Simulation summary

Q: What does LDA+U give for normal spinel MnGa2O4?
A: The net magnetization is 0.00 μB/atom.

Q: What does DFT (PBE) give for BaSb2O6 (space group P-31m) (+1.2% equibiaxial strain in (0001))?
A: The softest optical mode frequency at q = 0 (negative if unstable) is 84.30 cm⁻¹.

In experiments on unstrained SrTiO3 (perovskite, cubic, Pm-3m), the shear modulus is 116.78 GPa (298 K, Hill average of single-crystal constants, ultrasonic pulse).
Q: What does DFT-LDA give for SrTiO3 (space group Pm-3m) (same cell size and shape as SrZrO3)?
A: The Voigt–Reuss–Hill shear modulus is 74.95 GPa, the VRH Young's modulus is 172.3 GPa, the elastic tensor component C11 is 156.1 GPa, the elastic tensor component C12 is 44.71 GPa and the elastic tensor component C44 is 91.44 GPa.

Q: What does rigid-ion Morse (force field) give for wurtzite ZnO (+5.4% shear, axes [0001] and [11-20])?
A: The strain energy is 4.569 meV/atom and the shearing stress is 2.341 GPa.